First-principles data

monoclinic ordered Ta$_{1.5}$Nb$_{1.5}$CN$_{2}$ in #6 by DFT (PBE) → lattice parameter a 5.223 Å, lattice constant b 5.868 Å, cell parameter along the c axis 5.300 Å, calculated density 10.59 g cm⁻³, average distance from each atom to its closest neighbor 2.100 Å, conventional unit-cell parameter β 119.5 degrees
hexagonal Ga3 N8 V3 in #174, +1% (0001) biaxial strain by DFT (PBEsol) (remark: doubtful) → electronic DOS in a window of about ±0.4 eV centered on the Fermi energy 0.150 states/eV per atom
TaWCo6 in P-6m2, +1% biaxial strain in the (10-10) plane by DFT (PBE) → total magnetic moment per atom 0.26 Bohr magnetons per atom
rhombohedral Bi1 Sb3 Se1 Te5 in #160, -2% (0001) biaxial strain by MACE-MPA-0+D3(BJ) (machine-learned potential) → V/N 30.7 Å3/atom